{"compound": "BeSO4", "space_group": "I-4", "system": "-1.2% biaxial strain in the (001) plane", "method": "GGA-PBEsol", "lattice strain perpendicular to the (001) planes [%]": 0.668}